First-principles data

According to r2SCAN, a neutral vacancy on the Cu sublattice (V<sub>Cu</sub>) (site 3 of 4) in Pt<sub>2</sub>NiCu<sub>9</sub> intermetallic (Cmmm, No. 65) (24-atom cell) has an average outward displacement of the defect's nearest neighbors of -0.021 Å and a maximum atomic displacement in the host lattice of 0.066 Å.

At the r2SCAN level, a neutral Mg vacancy (site 1 of 3) in Mg5Pt6Al (Immm) (24-atom cell) shows an average outward displacement of the defect's nearest neighbors of -0.034 Å and a maximum atomic displacement in the host lattice of 0.153 Å.

At the r2SCAN level, a neutral Ti-on-Ge antisite (Ti<sub>Ge</sub>) in TiIrGe (titanium iridium germanide) (Pnma, No. 62) (24-atom cell) shows an average outward displacement of the defect's nearest neighbors of 0.043 Å and a maximum atomic displacement in the host lattice of 0.298 Å.

According to r2SCAN, a neutral vacancy on the Ag sublattice (V<sub>Ag</sub>) (6-fold site) in Ti<sub>3</sub>Ag<sub>3</sub>S<sub>8</sub> (titanium silver sulfide) (R-3m, No. 166) (28-atom cell) has an average outward displacement of the defect's nearest neighbors of 0.111 Å and a maximum atomic displacement in the host lattice of 0.117 Å.

At the r2SCAN level, a neutral vacancy on the Ni sublattice (V<sub>Ni</sub>) in Co<sub>2</sub>PtNi<sub>2</sub>Al<sub>3</sub> intermetallic (Cmmm, No. 65) (32-atom cell) shows an average outward displacement of the defect's nearest neighbors of -0.038 Å and a maximum atomic displacement in the host lattice of 0.201 Å.

According to r2SCAN, a neutral vacancy on the Sn sublattice (V<sub>Sn</sub>) in TaSn<sub>2</sub> intermetallic (P3<sub>1</sub>12, No. 151) (27-atom cell) has an average outward displacement of the defect's nearest neighbors of -0.036 Å and a maximum atomic displacement in the host lattice of 0.284 Å.

According to r2SCAN, a neutral Al-on-Zn antisite (site 1 of 3) in Sr2Zn4AlGe3 (P-4m2) (30-atom cell) has an average outward displacement of the defect's nearest neighbors of -0.010 Å and a maximum atomic displacement in the host lattice of 0.045 Å.

According to r2SCAN, a neutral Ca-on-Pd antisite in Ca2PdIn (P4/mmm) (32-atom cell) has an average outward displacement of the defect's nearest neighbors of 0.216 Å and a maximum atomic displacement in the host lattice of 0.217 Å.

According to r2SCAN, a neutral vacancy on the vanadium sublattice (v<sub>V</sub>) in AgVF<sub>6</sub> (silver vanadium fluoride) (R-3, No. 148) (32-atom cell) has an average outward displacement of the defect's nearest neighbors of 0.546 Å and a maximum atomic displacement in the host lattice of 0.570 Å.

According to PBEsol, a neutral vacancy on the Se sublattice (V<sub>Se</sub>) (site 2 of 2) in MgCd<sub>4</sub>S<sub>3</sub>Se<sub>2</sub> (P1, No. 1) (30-atom cell) has an average outward displacement of the defect's nearest neighbors of -0.511 Å and a maximum atomic displacement in the host lattice of 0.704 Å.

At the PBEsol level, a neutral Al-on-Pt antisite in CoPt2Al (P4/mmm) (32-atom cell) shows an average outward displacement of the defect's nearest neighbors of -0.011 Å and a maximum atomic displacement in the host lattice of 0.112 Å.

At the PBEsol level, a neutral vacancy on the Cs sublattice (V<sub>Cs</sub>) (next to 2 Br and 4 Cl) in Cs<sub>4</sub>Cl<sub>3</sub>Br (I4/mmm, No. 139) (32-atom cell) shows an average outward displacement of the defect's nearest neighbors of 0.180 Å and a maximum atomic displacement in the host lattice of 0.331 Å.